First-principles data

the (100) PdPtSi<sub>2</sub> surface in Pmn2<sub>1</sub> (slab thickness = 7.2 Å) was studied in PBE, where its DOS within ~0.2 eV of E<sub>F</sub> equals 0.406 states/eV per atom. Within PBE, the P<sub>C</sub> defect (site 1 of 2) in 4H-SiC in P6<sub>3</sub>mc (substitution level 1/16) (remark: doubtful: it includes the strain energy of another functional's geometry) is found to have a substitutional energy of 2.9 eV.